Calculated properties

Q: What does HSE06 ΔSCF give for a Si atom (bonded to 2 O at 1.64 to 1.65 Å, 1 N at 1.70 Å and 1 Si at 2.38 Å; 1.5 Å from the defect's centre; 0.4 Å into the amorphous SiO2 from the interface) at an O vacancy (charge -1; spin moment 1 μB; 0.4 Å into the amorphous SiO2 from the interface) in a stack of SiO2 on Si3N4 (remark: atoms' shifts narrowly missed their lab check; one small model of the interface; the mean of any spin-split line; the carrier is trapped on other atoms nearby; the frozen core made Si's shifts 12% too large in test molecules; includes this model's interface dipole)?
A: The Si 2p chemical shift from the average binding energy in the bulk-like region of the amorphous Si₃N₄ in the absence of the defect is -0.79 eV.

Task: estimate the ωB97M-V//ωB97X-D3(BJ) result for the bimolecular gas-phase exchange Nb(CH₃)₃Cl₂ + BH₃ → NbH(CH₃)₂Cl₂ + BH₂CH₃.
Answer: Eckart-barrier tunneling enhancement factor at the highest saddle point at 100 °C 1, Eckart-barrier tunneling enhancement factor at the highest saddle point at 200 °C 1, Eckart-barrier tunneling enhancement factor at the highest saddle point at 300 °C 1 and Eckart-barrier tunneling enhancement factor at the highest saddle point at 400 °C 1

Q: What does DFT-HSE06 give for interstitial W in zinc-blende ZnS (F-43m) (remark: a lower state may be missing; this method missed its lab check on levels)?
A: The spectral width of the emission at T = 300 K (h⁺ capture, initial q = +1) is 0.33 eV.

Task: estimate the PW6B95-D3(BJ)//ωB97X-D3(BJ) result for the gas-phase protolysis NbH2Cl3 + H2 → NbH3Cl2 + HCl (remark: the same calculation in ωB97M-V missed its lab check on activation energies; the saddle lies below the separated products).
Answer: ΔH‡(298 K) relative to separated reactants on the singlet surface 119.6 kJ/mol

Q: What does DLPNO-CCSD(T)/CBS//B3LYP-D4 plus ωB97M-V/SMD solvation give for the OH⁻-mediated scission of the Si-O bond in Si(OH)₃-OH, in water (1 extra explicit H2O, 1 M etchant, associative mechanism) (remark: this method missed its lab check; the change with temperature is unreliable; with so few waters the barrier may be far off)?
A: The base-10 logarithm of the per-bond Eyring rate in s⁻¹ at 80 °C and an etchant concentration of 1 mol L⁻¹ is 5.1.

Task: estimate the DFT-PBEsol result for randomly distributed substitutional Rh on Ta sites in Ta (elemental tantalum) (Im3̄m) (defect-to-lattice-site ratio 12.0:100).
Answer: crystal density 16.8 g/cm3 and relative volume difference from the pristine crystal with the same number of sites (uncertain by 0.5 percentage points or more) -3.3 %

Q: What does harmonic transition-state theory on optB88-vdW//rev-vdW-DF2 give for the surface reaction NHN_ads → N₂_ads + H_ads on single-crystal Pt(111) (remark: the same calculation in rev-vdW-DF2 missed its lab check on barriers; the saddle is mainly another motion than the bond's breaking)?
A: The log10 of the rate constant of the forward reaction in s⁻¹ at 200 °C is 6.6, the log10 of the rate constant of the forward reaction in s⁻¹ at 300 °C is 7.9, the log10 of the rate constant of the forward reaction in s⁻¹ at 400 °C is 8.8 and the base-10 logarithm of the per-site reverse rate constant in s⁻¹ at 300 °C and unit coverages is -3.3.

Q: What does PBEsol on HSE06 geometries give for a nearest-neighbor Cd_In–C_P pair in InP (indium monophosphide) (charge -1, spin 1/2, about C3v symmetry, nucleus: Cd with 3 P at 2.56 Å and 1 C at 2.67 Å, part of the defect, 2.67 Å from the atom with the most spin) (remark: the isotropic part lacks core polarization)?
A: The ¹¹¹Cd isotropic hyperfine coupling constant is 81.2 MHz and the ¹¹¹Cd dipolar hyperfine constant A_dip (A∥ = A_iso + 2A_dip) is -29.1 MHz.

Task: estimate the rev-vdW-DF2 result for the CH(O)CHCH₂CH₂CHCH ring adsorbed on Rh(100).
Answer: d(O_ads–Rh_surf), shortest 2.06 Å, d(C_ads–Rh_surf), shortest 2.11 Å, O–C bond distance in the adsorbate 1.44 Å and longest C-C bond length in the adsorbate 1.53 Å

Task: estimate the PBE0-D3(BJ) on r²SCAN+rVV10 geometries result for one H2O molecule in amorphous phase of Hf₂Si₂O₅N₂ (at one cell's bottleneck, in a ring of 2 Hf, 4 Si, 1 N and 5 O atoms, centred 1.72 Å from the nearest atom of the undisturbed glass, closest contact H to O 1.38 Å) (remark: not checked against measurements; a learned potential made the glass; for the intact gas, which may also react with the glass).
Answer: activation energy of permeability (peak of the lowest-barrier path across the glass, gas-phase reference) 0.89 eV and overall diffusion barrier along the optimal minimum-energy path (MEP) through the glass, referenced to the lowest-energy site 1.69 eV

Q: What does r²SCAN+rVV10 give for an Ir adatom on Zn(0001) (remark: this method missed its lab check on metal adatoms; the adatom is metastable, as it's lower once it enters or rearranges the surface; the adatom is partly embedded, or the surface buckles under it)?
A: The E_ads (vs. isolated atom, negative = bound) is -5.238 eV.

Q: What does PBEsol at r²SCAN's lattice give for the point defect S_Si in zinc-blende Si₀.₅Ge₀.₅ (an ordered alloy, charge +1, Td symmetry, atom: the defect's S, with 4 Ge as neighbours) (remark: the cell may be too small)?
A: The Einstein wavenumber ν̃_E in the stiffest direction with the remaining atoms held fixed (supercell of 64 sites, one k-point) is 212 cm-1.